First-principles data

- orthorhombic Sb2Se3: DFT (r2SCAN) (remark: the highest polar mode's) zone-centre transverse optical phonon frequency 234 cm^-1